Computed values

| Compound | Symmetry | Case | Method | Remark | Surface formation energy [J/m^2] |
|---|---|---|---|---|---|
| Zr₂O(001) slab | P4₂/mnm | 8.1-Å-thick slab | vdW-DF3-opt2 | doubtful: it includes the strain energy of another functional's geometry | 2.00 |